Crystal  Space group  System  Method  Average DOS within approximately ±0.4 eV of the Fermi level [states/eV per atom]
C7Hf3Ta4  #12  neutral vacant Ta site (site 2 of 2), 42 atoms/cell  DFT-r2SCAN  0.194